| Formula | Space group | Case | lab value | Theory | Remark | Result |
|---|---|---|---|---|---|---|
| UOTe | P4/nmm, #129 | neutral uranium vacancy defect, 24-atom supercell | - | PBEsol+U | doubtful | density of states within about 0.4 eV of the Fermi level 0.425 states/eV per atom; spin polarisation near the Fermi level -1.15 % |
| TiCoPtAl | I-4m2, #119 | neutral platinum vacancy defect, 32-atom supercell | - | LAK | - | density of states within about 0.4 eV of the Fermi level 0.363 states/eV per atom |
| ZrSe3 | - | antimony substitutional on selenium (3-fold site) in a sheet, 16.7% Sb doping | - | DFT-r2SCAN | doubtful: the cells may differ in a second way, such as a distortion that only some of them made, so their differences needn't come from the stated change | density of states within about 0.4 eV of the Fermi level 0.235 states/eV per atom |
| Nb3Au | P4/mmm, #123 | - | - | DFT-HSE06 | - | density of states within about 0.4 eV of the Fermi level 0.744 states/eV per atom |
| HfTi3In2Al2 | I4mm, #107 | - | - | DFT (LDA) | - | density of states within about 0.4 eV of the Fermi level 0.800 states/eV per atom |
| Zr3S | Cmcm, #63 | bromine substitutional on sulfur, 1 of 6 replaced | - | DFT-r2SCAN | - | density of states within about 0.4 eV of the Fermi level 0.660 states/eV per atom |
| Pt2CuAl | P4/mmm, #123 | silicon substitutional on aluminum, 1 of 8 replaced | - | DFT-HSE06 | - | density of states within about 0.4 eV of the Fermi level 0.174 states/eV per atom |
| TaPd7 | C2/m, #12 | neutral palladium vacancy defect (next to 10 Pd and 2 Ta), 32-atom supercell | - | DFT-HSE06 | - | density of states within about 0.4 eV of the Fermi level 0.328 states/eV per atom |
| IrSn | P-3m1 | W substituting for Sn, 1 in 18 | - | DFT-r2SCAN | - | density of states within about 0.4 eV of the Fermi level 0.392 states/eV per atom |
| Ti6PdSb | Pm-3, #200 | - | - | r2SCAN-L | - | density of states within about 0.4 eV of the Fermi level 1.180 states/eV per atom |
| SrCuSb | P63/mmc | - | - | BLYP | - | density of states within about 0.4 eV of the Fermi level 0.146 states/eV per atom |
| Sc3GaO | Pm-3m, #221 | - | - | vdW-DF2 | - | density of states within about 0.4 eV of the Fermi level 0.667 states/eV per atom |
| Ca2Cu3Al | P6_3/mmc, #194 | - | - | OFR2 | - | density of states within about 0.4 eV of the Fermi level 0.475 states/eV per atom |
| TiAu2 | I4/mmm, #139 | - | - | OFR2 | - | density of states within about 0.4 eV of the Fermi level 0.559 states/eV per atom; spin polarisation near the Fermi level 40.80 %; largest spin moment on one atom 0.392 μB |
| YMn2Ge2 | Fmmm, #69 | - | YMn2Ge2 (phase not stated): ordered moment 1.8 μB (for Mn, 80 K, approximate, common to the compound series, neutron diffraction) | DFT-r2SCAN | - | density of states within about 0.4 eV of the Fermi level 0.539 states/eV per atom; spin polarisation near the Fermi level -16.22 %; largest spin moment on one atom 2.517 μB |
| CaYSe2 | P4/mmm | Zr substituting for Ca, 1 in 8 | - | DFT-PBEsol | - | density of states within about 0.4 eV of the Fermi level 0.346 states/eV per atom |
| RhPd2In4 | I4/mmm, #139 | neutral rhodium-on-indium antisite, 28-atom supercell | - | r2SCAN+SOC | - | density of states within about 0.4 eV of the Fermi level 0.433 states/eV per atom |
| ordered Ta0.5Nb0.5N | P-62m, #189 | - | - | HSE12 | - | density of states within about 0.4 eV of the Fermi level 0.026 states/eV per atom |
| Nb3Mo3PtAl | R3, #146 | neutral molybdenum-on-niobium antisite, 32-atom supercell | - | DFT-PBEsol | - | density of states within about 0.4 eV of the Fermi level 1.042 states/eV per atom |
| HfMn2Pt9 | P4/mmm | Ag substituting for Pt (site 4 of 4), 11.1% Ag | - | BEEF-vdW | - | density of states within about 0.4 eV of the Fermi level 0.586 states/eV per atom; spin polarisation near the Fermi level 26.16 %; net spin moment of the cell 8.651 μB; largest spin moment on one atom 3.907 μB |
| FeCo6P4 | P-6m2, #187 | - | - | HSE03 | not the ground state | density of states within about 0.4 eV of the Fermi level 0.232 states/eV per atom; spin polarisation near the Fermi level 14.46 %; largest spin moment on one atom 3.263 μB |
| ordered Hf0.5Zr0.5Ir3 | P4/mmm, #123 | titanium substitutional on zirconium, 1 of 4 replaced | - | r2SCAN+SOC | - | density of states within about 0.4 eV of the Fermi level 0.689 states/eV per atom |
| Hf2Ta2C3 | P-1 | neutral Ta-on-Hf antisite, 35-atom cell | - | DFT-r2SCAN | - | density of states within about 0.4 eV of the Fermi level 0.278 states/eV per atom |
| TiMoNi2Al4 | Pmm2, #25 | neutral nickel vacancy defect (next to 6 Al, 4 Ni and 2 Ti), 32-atom supercell | - | DFT-PBEsol | - | density of states within about 0.4 eV of the Fermi level 0.652 states/eV per atom |